DFT results

We ran rVV10 on ZnAs₂F₁₂ in P1̄ (remark: without LO-TO splitting) and found that its highest optical phonon frequency at Γ is 703 cm-1.

We ran DFT-PBEsol on CuRhHf₄ in P4/mmm (remark: without LO-TO splitting) and found that its highest optical phonon frequency at Γ is 172 cm-1.

When Pd₃Ge₄ in R3̄m is calculated with MACE-MPA-0 (machine-learned potential) (remark: without LO-TO splitting), the highest optical phonon frequency at Γ is 201 cm-1.

When Al₂Co₃Ti₅ in P4/mmm is calculated with DFT-PBEsol (remark: doubtful: it relaxed to a cell whose proportions differ from the given one's by over 8%; without LO-TO splitting), the highest optical phonon frequency at Γ is 312 cm-1.

When Pt₄La₄Sr in I4/m is calculated with SevenNet-l3i5 (machine-learned potential) (remark: without LO-TO splitting), the highest optical phonon frequency at Γ is 110 cm-1.

We ran rVV10 on SnGeIn₄Te₈ in C2/m (remark: without LO-TO splitting) and found that its highest optical phonon frequency at Γ is 142 cm-1.

We ran SevenNet-l3i5 (machine-learned potential) on Ga₂In₂As₃Sb in Cm (remark: without LO-TO splitting) and found that its highest optical phonon frequency at Γ is 206 cm-1.

We ran DFT-PBEsol on Ag₄SbSe₄ in C2/m (remark: without LO-TO splitting) and found that its highest optical phonon frequency at Γ is 191 cm-1.